DFT results

LC-ωPBE gives rhombohedral Zn$_4$SiGe$_3$O$_{12}$ [R3, rhombohedral] (remark: doubtful: it includes the strain energy of another functional's geometry) an excess enthalpy over a mechanical mixture of R3c ZnGeO$_3$ and R3c ZnSiO$_3$ of 5.163 meV/atom.